CCHCH(O)CHCCC* dissociation into CCHCH(O)CHCC* and C* on Ru(10-11) by harmonic transition-state theory on optB88-vdW//rev-vdW-DF2 (remark: the same calculation in rev-vdW-DF2 missed its lab check on barriers) -> decadic logarithm of the forward rate coefficient in s⁻¹ at 200 °C -1.7, decadic logarithm of the forward rate coefficient in s⁻¹ at 300 °C 0.9, decadic logarithm of the forward rate coefficient in s⁻¹ at 400 °C 2.8, log10(k_rev/s⁻¹) at 300 °C, per site at unit coverages -5.9
surface reaction SiSiSi_ads → Si2_ads + Si_ads on single-crystal Rh(211) by harmonic transition-state theory on r2SCAN+rVV10//rev-vdW-DF2 (remark: the same calculation in rev-vdW-DF2 missed its lab check on barriers; an adsorbate's atoms are at most weakly bonded to each other; the barrier may be too low, as DFT didn't follow the whole path; the slab's lower magnetic state isn't used) -> decadic logarithm of the forward rate coefficient in s⁻¹ at 200 °C 6.1, decadic logarithm of the forward rate coefficient in s⁻¹ at 300 °C 7.3, decadic logarithm of the forward rate coefficient in s⁻¹ at 400 °C 8.1, log10(k_rev/s⁻¹) at 300 °C, per site at unit coverages 4.8
CH2NH2(a) → CHNH2(a) + H(a) on the Al-terminated (110) face of Al3Ti by harmonic transition-state theory on r2SCAN+rVV10//rev-vdW-DF2 (remark: the same calculation in rev-vdW-DF2 missed its lab check on barriers) -> decadic logarithm of the forward rate coefficient in s⁻¹ at 200 °C 3.3, decadic logarithm of the forward rate coefficient in s⁻¹ at 300 °C 4.9, decadic logarithm of the forward rate coefficient in s⁻¹ at 400 °C 6.1, log10(k_rev/s⁻¹) at 300 °C, per site at unit coverages 10.6
surface reaction CHOH_ads → COH_ads + H_ads on single-crystal Ir(111) by harmonic transition-state theory on rev-vdW-DF2 (remark: this method missed its lab check on barriers) -> decadic logarithm of the forward rate coefficient in s⁻¹ at 200 °C 9.2, decadic logarithm of the forward rate coefficient in s⁻¹ at 300 °C 9.8, decadic logarithm of the forward rate coefficient in s⁻¹ at 400 °C 10.1, log10(k_rev/s⁻¹) at 300 °C, per site at unit coverages 2.9
HI* → H* + I* on Si-terminated tetragonal MoSi2(112) with 14.5 preadsorbed O atoms per nm², 1.24 nm² cell by harmonic transition-state theory on r2SCAN+rVV10//rev-vdW-DF2 (remark: the same calculation in rev-vdW-DF2 missed its lab check on clean surfaces' barriers; the surface itself rearranges; the layer has a lower arrangement that the search missed; may include a further rebuilding of the surface) -> decadic logarithm of the forward rate coefficient in s⁻¹ at 200 °C 11.5, decadic logarithm of the forward rate coefficient in s⁻¹ at 300 °C 11.7, decadic logarithm of the forward rate coefficient in s⁻¹ at 400 °C 11.9
Cu(111) surface reaction H* + AlCl* → HCl* + Al* by harmonic transition-state theory on rev-vdW-DF2 (remark: this method missed its lab check on barriers; only an estimate, as no saddle converged) -> log10 of the forward reaction rate per site in s⁻¹ at unit coverages and 200 °C -6.4, log10 of the forward reaction rate per site in s⁻¹ at unit coverages and 300 °C -2.6, log10 of the forward reaction rate per site in s⁻¹ at unit coverages and 400 °C 0.1
the reaction cyclo[CH2CH2CH2CHCH2CH2CHCH]* → cod* + H* on Al/Ir-terminated IrAl(110), cod: 1,5-cyclooctadiene by harmonic transition-state theory on RPBE//rev-vdW-DF2 (remark: the barrier may be too low, as DFT didn't follow the whole path) -> decadic logarithm of the forward rate coefficient in s⁻¹ at 200 °C 6.0, decadic logarithm of the forward rate coefficient in s⁻¹ at 300 °C 7.2, decadic logarithm of the forward rate coefficient in s⁻¹ at 400 °C 8.1, log10(k_rev/s⁻¹) at 300 °C, per site at unit coverages 1.5
reaction Si2H6* + Br* → SiH3SiH2* + HBr* on Si-terminated C54-TiSi2(111) precovered with 8.8 Br per nm², 1.36 nm² cell by harmonic transition-state theory on r2SCAN+rVV10//rev-vdW-DF2 (remark: the same calculation in rev-vdW-DF2 missed its lab check on clean surfaces' barriers; the surface itself rearranges; the layer has a lower arrangement that the search missed; the barrier may be too high, as the path starts above the reactants' lowest state; the layer rearranges into a lower form than its reference; the search may have missed a lower arrangement of the layer; may include a further rebuilding of the surface; the layer is metastable) -> log10 of the forward reaction rate per site in s⁻¹ at unit coverages and 200 °C -11.0, log10 of the forward reaction rate per site in s⁻¹ at unit coverages and 300 °C -7.1, log10 of the forward reaction rate per site in s⁻¹ at unit coverages and 400 °C -4.4
loss of one I atom from adsorbed ScI2 to the Al/Sc-terminated Al3Sc(111) surface, leaving ScI* and I* by harmonic transition-state theory on optB88-vdW//rev-vdW-DF2 (remark: the same calculation in rev-vdW-DF2 missed its lab check on barriers) -> decadic logarithm of the forward rate coefficient in s⁻¹ at 200 °C 3.7, decadic logarithm of the forward rate coefficient in s⁻¹ at 300 °C 5.2, decadic logarithm of the forward rate coefficient in s⁻¹ at 400 °C 6.3, log10(k_rev/s⁻¹) at 300 °C, per site at unit coverages 12.2
dissociation of adsorbed CH3Cl into CH3* and Cl* on Si-terminated t-WSi2(112) (tetragonal) by harmonic transition-state theory on rev-vdW-DF2 (remark: this method missed its lab check on barriers) -> decadic logarithm of the forward rate coefficient in s⁻¹ at 200 °C 6.1, decadic logarithm of the forward rate coefficient in s⁻¹ at 300 °C 7.1, decadic logarithm of the forward rate coefficient in s⁻¹ at 400 °C 7.8, log10(k_rev/s⁻¹) at 300 °C, per site at unit coverages -13.5, log10 of the probability of reaction per surface impingement from the gas at 300 °C -4.4
SiBrCl2(a) → SiCl2(a) + Br(a) on the Si-terminated (10-12) face of NbSi2 by harmonic transition-state theory on RPBE//rev-vdW-DF2 -> decadic logarithm of the forward rate coefficient in s⁻¹ at 200 °C 10.9, decadic logarithm of the forward rate coefficient in s⁻¹ at 300 °C 11.2, decadic logarithm of the forward rate coefficient in s⁻¹ at 400 °C 11.4, log10(k_rev/s⁻¹) at 300 °C, per site at unit coverages 7.0
the reaction ring-C6* → chain-C6* on Si-terminated NiSi2(111), chain-C6: a chain of bare carbon atoms, ring-C6: a ring of bare carbon atoms by harmonic transition-state theory on RPBE//rev-vdW-DF2 (remark: the surface itself rearranges) -> decadic logarithm of the forward rate coefficient in s⁻¹ at 200 °C 7.0, decadic logarithm of the forward rate coefficient in s⁻¹ at 300 °C 8.1, decadic logarithm of the forward rate coefficient in s⁻¹ at 400 °C 8.9, log10 of the reverse rate constant in s⁻¹ at 300 °C -4.3
Mo(NH)F2* → Mo(NH)F* + F* on the Mo/N-terminated β-Mo2N(001) surface by harmonic transition-state theory on rev-vdW-DF2 (remark: this method missed its lab check on barriers) -> decadic logarithm of the forward rate coefficient in s⁻¹ at 200 °C 8.2, decadic logarithm of the forward rate coefficient in s⁻¹ at 300 °C 9.0, decadic logarithm of the forward rate coefficient in s⁻¹ at 400 °C 9.6, log10(k_rev/s⁻¹) at 300 °C, per site at unit coverages 8.1
surface reaction CH3NHCH2_ads → CH3NHCH_ads + H_ads on single-crystal Co(0001) by harmonic transition-state theory on rev-vdW-DF2 (remark: this method missed its lab check on barriers) -> decadic logarithm of the forward rate coefficient in s⁻¹ at 200 °C 9.2, decadic logarithm of the forward rate coefficient in s⁻¹ at 300 °C 9.9, decadic logarithm of the forward rate coefficient in s⁻¹ at 400 °C 10.4, log10(k_rev/s⁻¹) at 300 °C, per site at unit coverages 8.2
MoO2Br2(ads) → MoO2Br(ads) + Br(ads) on Mo(110) at a H precoverage of 5.3 nm⁻², 1.12 nm² cell by harmonic transition-state theory on optB88-vdW//rev-vdW-DF2 (remark: the same calculation in rev-vdW-DF2 missed its lab check on clean surfaces' barriers; it may split as it lands; may be too fast, as any rise to the separated fragments isn't counted) -> decadic logarithm of the forward rate coefficient in s⁻¹ at 200 °C 8.2, decadic logarithm of the forward rate coefficient in s⁻¹ at 300 °C 8.9, decadic logarithm of the forward rate coefficient in s⁻¹ at 400 °C 9.5
B2* dissociation into 2 B* on the Ni/Si-terminated NiSi(111) surface by harmonic transition-state theory on r2SCAN+rVV10//rev-vdW-DF2 (remark: the same calculation in rev-vdW-DF2 missed its lab check on barriers; the saddle has no imaginary mode on a rigid slab; the barrier may be too low, as DFT didn't follow the whole path) -> decadic logarithm of the forward rate coefficient in s⁻¹ at 200 °C 8.2, decadic logarithm of the forward rate coefficient in s⁻¹ at 300 °C 9.0, decadic logarithm of the forward rate coefficient in s⁻¹ at 400 °C 9.5, log10(k_rev/s⁻¹) at 300 °C, per site at unit coverages 3.0